amorphous indium zinc oxide with an atomic In:Zn ratio of 1:1, O atom (bonded to 1 In and 3 Zn at 1.90 to 2.14 Å), defect-free, quenched sample 6 by r2SCAN with semicore states (remark: such values missed their lab check; a learned potential made the glass) → ¹⁷O quadrupolar coupling constant C_Q -1.68 MHz
amorphous In2O3, O atom (bonded to 3 In; 3.05 Å from the defect) at an O vacancy holding one H (charge +1; as H on metal; the missing O was bonded to 4 In; nearest metals In at 2.0 Å, In at 2.3 Å, In at 2.4 Å, In at 2.8 Å and In at 4.0 Å) by LAK on r2SCAN geometries (remark: such values missed their lab check; a learned potential made the glass) → ¹⁷O quadrupolar coupling constant C_Q 3.54 MHz
amorphous In-Zn oxide (In:Zn = 5:1), O atom (bonded to 2 In and 1 Zn; 3.18 Å from the defect) at an O vacancy (charge +2; the missing O was bonded to 3 In; nearest metals In at 2.3 Å, In at 2.5 Å, In at 3.2 Å, In at 3.6 Å and In at 3.7 Å) by LAK on r2SCAN geometries (remark: such values missed their lab check; a learned potential made the glass; includes a lasting rearrangement of the glass) → ¹⁷O quadrupolar coupling constant C_Q 3.20 MHz
amorphous indium gallium oxide with an atomic In:Ga ratio of 1:1, O atom (bonded to 1 In and 2 Ga at 1.85 to 2.20 Å), defect-free, quenched sample 8 by r2SCAN with semicore states (remark: such values missed their lab check; a learned potential made the glass) → ¹⁷O quadrupolar coupling constant C_Q 5.65 MHz
amorphous indium zinc oxide with an atomic In:Zn ratio of 1:3, O atom (bonded to 1 In and 3 Zn; 3.38 Å from the defect) at an O vacancy holding one H (charge +1; as H on metal; the missing O was bonded to 1 In and 3 Zn; nearest metals Zn at 1.8 Å, Zn at 2.0 Å, In at 2.4 Å, Zn at 2.5 Å and Zn at 3.0 Å) by HSE06 on r2SCAN geometries (remark: such values missed their lab check; a learned potential made the glass) → ¹⁷O quadrupolar coupling constant C_Q -3.42 MHz
amorphous In-Ga-Zn-O (In:Ga:Zn = 1:1:2), O atom (bonded to 1 In, 1 Ga and 2 Zn; 2.59 Å from the defect) at interstitial H (charge +1; as a hydroxyl; nearest metals Zn at 2.4 Å, In at 2.6 Å, In at 2.7 Å, Zn at 2.9 Å and Zn at 3.0 Å) by HSE06 on r2SCAN geometries (remark: such values missed their lab check; a learned potential made the glass) → ¹⁷O quadrupolar coupling constant C_Q 2.02 MHz
amorphous indium zinc oxide with an atomic In:Zn ratio of 1:5, O atom (neighbours Zn at 1.90 Å (which has 3 O), Zn at 1.92 Å (3 O), Zn at 1.98 Å (4 O), Zn at 2.01 Å (4 O); 3.5 Å from the defect) at an O vacancy holding one H (charge +1; as H on metal; the missing O was bonded to 1 In and 3 Zn; nearest metals In at 2.0 Å, Zn at 2.1 Å, Zn at 2.3 Å, Zn at 3.1 Å and Zn at 3.2 Å) by LAK on r2SCAN geometries (remark: such values missed their lab check; a learned potential made the glass) → ¹⁷O quadrupolar coupling constant C_Q -1.95 MHz, quadrupole asymmetry parameter η 0.40
amorphous In-Ga-Zn oxide (In:Ga:Zn = 3:1:1), O atom (neighbours Ga at 1.77 Å (which has 5 O), Ga at 1.82 Å (5 O); 2.56 Å from the defect) at interstitial H (charge -1; as H on metal; nearest metals In at 1.8 Å, In at 2.2 Å, In at 2.8 Å, Ga at 3.6 Å and In at 3.6 Å) by LAK on r2SCAN geometries (remark: such values missed their lab check; a learned potential made the glass; the structure isn't a minimum in HSE06; usually not the lowest form at this charge; includes a lasting rearrangement of the glass; the sign means little, as η is near 1) → ¹⁷O quadrupolar coupling constant C_Q -5.08 MHz, quadrupole asymmetry parameter η 0.97